Calculated properties

Q: What does HSE06 ΔSCF on r²SCAN+rVV10 geometries give for an N atom (in C4H12N2Sn; bonded to 2 C and Sn) of the adsorbed product of the step O-H* + O-Sn(NMe2)3* → (O)2Sn(NMe2)2* + HNMe2 (earlier: Sn(NMe2)4 binds at O-H and loses NMe2 as HNMe2) on monoclinic HfO<sub>2</sub>(-111) hydroxylated to 2.3 bridged and 2.3 terminal OH groups/nm² (surface coverage 0.76 nm⁻²) (remark: not checked against measurements; the product may have lower forms)?
A: The N 1s XPS peak shift in binding energy, referenced to the N site bonded to 2 C and Sn in the gas-phase TDMASn precursor is 0.22 eV.

Q: What does r²SCAN+rVV10 give for the reaction AlCl3 → AlCl2* + Cl* (dissociative adsorption) on bare Pt(111) facet (1.07 nm² simulation cell) (remark: its electronic state is in doubt)?
A: The TS bond length of the Al–Cl bond that is cleaved is 3.02 angstrom and the lower bound on the magnitude of the imaginary frequency at the transition state is 74 1/cm.

Task: estimate the r²SCAN+rVV10 result for a gain peak (mostly the scissor of PH2 bonded to Si) in the infrared difference spectrum (after less before, reacting groups only, field normal to the surface, 20 cm-1 line width) of the step PH3(g) → PH2* + H* (at the two atoms of one dimer (bare Si and bare Si)) on clean Si<sub>0.25</sub>Ge<sub>0.75</sub>(001)-(2×1) surface (slab model with a cell area of 2.5 nm²) (remark: not checked against measurements; the product may have lower forms).
Answer: gain in integrated IR intensity per cell, taken as that of one line of matching height 2.9 km/mol

Q: What does HSE06 give for Rh at the Bi position (Rh<sub>Bi</sub>) in rhombohedral Bi<sub>2</sub>Te<sub>3</sub> in R-3m (remark: this method missed its lab check)?
A: The only stable charge state is 0.00 e.

Q: What does PBE0-D3(BJ)/SMD//B3LYP-D4 give for Si-Si bond cleavage in SiH<sub>2</sub>F-SiH<sub>3</sub> (a cluster model of silicon) by NH<sub>2</sub>O⁻ in aqueous solution (3 extra explicit H2O, [etchant] = 1 M, associative pathway) (remark: this method missed its lab check; no saddle was found, so a constrained structure stands in for it)?
A: The G(TS1) − G(separated reactants) for Si–O formation at 25 °C is 30.3 kJ/mol.

Q: What does rev-vdW-DF2 give for the band of the antisymmetric Ge-H stretch of GeH2 bonded to Ge and Si (one mode per cell) at the reacting site after the step Ge2H6(g) → Ge2H5* + H* (at the two atoms of one dimer (bare Si and bare Si)) on otherwise H-terminated Si(001)-2×1 (slab model with a cell area of 2.4 nm²) (remark: not checked against measurements; the product may have lower forms)?
A: The IR intensity per cell from the dynamic dipole normal to the surface is 19 km/mol.

Q: What does PBE0-D3(BJ) on r²SCAN+rVV10 geometries give for the reaction Y-O + HBr → Y-Br + H-O of one molecule with one Y-O bond in amorphous-phase Y<sub>2</sub>O<sub>3</sub> (at one representative 2.21 Å Y–O bond, attacked Y coordinated by 6 O, leaving O by 4 Y at 100°, 104° and 123° to that bond) (remark: the same calculation in r2SCAN+rVV10 missed its lab check on reaction energies; a learned potential made the glass; other bonds change too; the search is unsure in glasses with a metal; the molecule falls apart with no barrier; the attacked bond doesn't fully break)?
A: The energy change on reaction, starting from the free gas and the gas-free glass (negative when favoured) is -0.78 eV.

Q: What does HSE06 give for Sc at the Zr position (Sc<sub>Zr</sub>) in monoclinic ZrO<sub>2</sub> (charge 0, spin 1/2, about C1 symmetry, nucleus: O with 2 Zr at 2.02 to 2.13 Å and 1 Sc at 2.06 Å, 2.79 Å from the atom with the most spin) (remark: a lower, rearranged state exists)?
A: The ¹⁷O principal hyperfine coupling constant (smallest in magnitude) is -0.02 MHz, the intermediate-magnitude principal value of the ¹⁷O hyperfine tensor is -0.17 MHz, the principal component of A(¹⁷O) with the largest absolute value is -14.2 MHz and the A<sub>iso</sub>^core(¹⁷O) is 3.81 MHz.

Q: What does PBEsol on HSE06 geometries give for a pair made of Ti at the Al position and Mg at the Al position (Ti<sub>Al</sub>–Mg<sub>Al</sub>) in AlN (charge -1, spin 1/2, about Cs symmetry, nucleus: Al with 4 N at 1.87 to 1.91 Å, 3.18 Å from the atom with the most spin, mean of 2 alike)?
A: The quadrupole coupling constant C<sub>Q</sub>(²⁷Al) is -2.63 MHz and the Voronoi atomic spin population ρ is 0.011 electrons.

Q: What does TASK on r²SCAN geometries give for In:MgZnO<sub>2</sub> (Pmc2₁) at [In] = 6.6×10²⁰ cm⁻³, i.e. 3.12% of the Mg sites (atomically ordered alloy, neutral dopants on a regular lattice, r2SCAN cell of the dopant-free crystal, SOC off) (remark: the same calculation in HSE06 missed its lab check)?
A: The calculated bandgap shift of the undoped host with the same number of added electrons and a uniform compensating background is -0.048 eV, the shift of the absorption edge to higher energy in the dopant-free host with the same number of extra electrons in jellium is 0.652 eV, the optical effective mass of the undoped host with the same number of electrons added in a jellium background is 0.456 m_e and the unscreened plasma frequency of the undoped host with the same number of electrons in a jellium background is 1.41 eV.

Task: estimate the LC-ωPBE-D3(BJ)/SMD//B3LYP-D4 result for Si cluster model SiH(SiH<sub>3</sub>)<sub>2</sub>-H undergoing Si-H oxidation by H<sub>2</sub>O<sub>2</sub> in water (stepwise oxidation mechanism, 4 additional explicit waters, etchant concentration 1 mol/L) (remark: this method missed its lab check; in ωB97M-V/SMD it lies below a neighboring minimum, so is no barrier from that side).
Answer: ΔG(separated reactants → TS1) for Si-O formation with 2 H transfers at 25 °C 95.8 kJ/mol

Q: What does HISS give for interstitial H near the interface of pseudomorphic Si on Si0.75Ge0.25(001) (4.1 Å into the Si from interface 1, bonded to 2 Si at charge +1, bonded to 1 Si at charge -1) (remark: one site in one model; the same calculation in HSE06 missed its lab check)?
A: The spacing of the (q/q−1) and (q+1/q) charge transition levels, U_eff = ε(q/q−1) − ε(q+1/q), at q = 0 is -0.19 eV.

Task: estimate the LAK on r²SCAN geometries result for a Ga atom (neighbours O at 1.83, 1.84, 1.88 and 1.89 Å; nearest metal Zn at 2.89 Å; 4.05 Å from the defect) at an O vacancy holding one H (charge 0; as H on metal; the missing O was bonded to 1 In and 2 Ga; nearest metals Ga at 1.7 Å, In at 2.2 Å, Ga at 2.8 Å, Ga at 2.8 Å and Ga at 3.3 Å) in amorphous indium gallium zinc oxide with an atomic ratio of In:Ga:Zn = 1:3:2 (remark: a learned potential made the glass; this form is never the stable one in HSE06).
Answer: l = 0 component of the spin population in the atom's PAW augmentation sphere 0.003 electrons, p spin population ρ<sub>p</sub> inside the atom's PAW sphere 0.004 electrons and n<sub>d</sub>↑ − n<sub>d</sub>↓ in the atom's PAW sphere 0.001 electrons

Q: What does LDA on r²SCAN+rVV10 geometries give for a shorted ferroelectric capacitor whose IrO<sub>2</sub>(110) electrodes meet the P4mm PbTiO<sub>3</sub>(001) film with their O planes (11 cation planes thick, ending in PbO, rutile IrO2 strained to fit the film, single domain) (remark: the same calculation in r2SCAN+rVV10 missed its lab check; an electrode reconstructed; an interface reacted; includes any change in the interface's bonding)?
A: The change in electron barrier height on polarisation reversal (pointing away from the electrode minus towards it) is 0.34 eV.

Q: What does r²SCAN+rVV10//rev-vdW-DF2 give for the decomposition of CO* into C* and O* over Rh(211) with a pre-existing adlayer of 9.4 CO/nm² (periodic surface cell of 1.07 square nanometres) (remark: the same calculation in rev-vdW-DF2 missed its lab check on clean surfaces' barriers; the barrier may be too high, as the path starts above the reactants' lowest state; the slab's lower magnetic state isn't used)?
A: The transition-state energy relative to the adsorbed reactant is 2.55 eV, the activation barrier for the back reaction starting from separately adsorbed products is 1.61 eV, the transition-state energy referenced to the vapour-phase reactant is 0.76 eV and the E<sub>TS</sub>(covered) − E<sub>TS</sub>(clean), both relative to the gas phase is 1.46 eV.

Task: estimate the r2SCAN result for an O atom (bonded to 1 In, 1 Ga and 2 Zn; 2.70 Å from the defect) at an O vacancy (charge +2; the missing O was bonded to 2 In, 1 Ga and 1 Zn; nearest metals In at 2.0 Å, Zn at 2.0 Å, In at 2.4 Å, Ga at 2.6 Å and Ga at 3.6 Å) in amorphous indium gallium zinc oxide with an atomic ratio of In:Ga:Zn = 2:3:1 (remark: such values missed their lab check; a learned potential made the glass).
Answer: ¹⁷O QCC (C_Q) 4.19 MHz and quadrupole asymmetry parameter η 0.88